{"compound": "intermetallic LaYAg2", "space_group": "Amm2", "method": "DFT-PBEsol", "density of states within about 0.2 eV of the Fermi level [states/eV per atom]": 1.007, "mean Fermi velocity [10⁵ m/s]": 2.582, "shear modulus (Hill average) [GPa]": 9.80, "Young's modulus (Hill average) [GPa]": 27.89, "Drude plasma energy (mean over directions) [eV]": 3.172, "resistivity times mean free path, ρλ (mean over directions) [10⁻¹⁶ Ω m²]": 16.58}
{"compound": "intermetallic Ca2PdNiZn", "space_group": "Imm2", "system": "ε_biax = -1.5% in the (001) plane", "method": "DFT (r2SCAN)", "density of states within about 0.2 eV of the Fermi level [states/eV per atom]": 0.442, "energy relative to the unstrained cell [meV/atom]": 2.884, "mean in-plane stress, positive in tension [GPa]": -1.501}
{"compound": "barium iron oxide Ba2FeO3", "space_group": "Immm", "method": "DFT (LDA)", "density of states within about 0.2 eV of the Fermi level [states/eV per atom]": 0.491, "spin polarisation near the Fermi level [%]": -75.34, "largest spin moment on one atom [μB]": 2.370}
{"compound": "intermetallic ScHfMo4", "space_group": "F-43m", "system": "under 2.5 GPa pressure", "method": "DFT (r2SCAN)", "density of states within about 0.2 eV of the Fermi level [states/eV per atom]": 0.704}
{"compound": "AlB2-type NbB2", "space_group": "P6/mmm", "system": "+2.4% shear strain between [11-20] and [0001]", "method": "WC", "density of states within about 0.2 eV of the Fermi level [states/eV per atom]": 0.344, "mean Fermi velocity [10⁵ m/s]": 8.126}
{"compound": "manganese gold germanide Mn2AuGe", "space_group": "P4/mmm", "method": "DFT-PBEsol", "density of states within about 0.2 eV of the Fermi level [states/eV per atom]": 0.588, "mean Fermi velocity [10⁵ m/s]": 3.075, "spin polarisation near the Fermi level [%]": -19.64, "shear modulus (Hill average) [GPa]": 63.61, "Young's modulus (Hill average) [GPa]": 167.7, "elastic constant C11 [GPa]": 211.0}
{"compound": "intermetallic LuAl", "space_group": "Pm-3m", "system": "uniaxial strain ε = +1.6% along [001]", "method": "SCAN+rVV10", "density of states within about 0.2 eV of the Fermi level [states/eV per atom]": 0.363, "mean Fermi velocity [10⁵ m/s]": 6.743, "energy relative to the unstrained cell [meV/atom]": 1.434, "uniaxial stress, positive in tension [GPa]": 1.393}
{"compound": "intermetallic Mo2Ru3Al2Rh", "space_group": "Amm2", "method": "DFT (r2SCAN)", "density of states within about 0.2 eV of the Fermi level [states/eV per atom]": 0.496}